At the rMS-RPBEl level, TiNiCo2 [P4/mmm] (at 5 gigapascals) shows a cell volume per atom of 11.3 Å^3/atom.
According to GW (G0W0@r2SCAN), SnTeS4 [P-1] (biaxially strained by +1% in the (100) plane, cell otherwise fixed) has a calculated band-gap energy of 1.59 eV.